Q: What does ωB97X-D3(BJ) give for gaseous Y(NCO)3⁻ (doublet, anion of: tris(isocyanato)yttrium)?
A: The zero-point energy is 1.038 eV.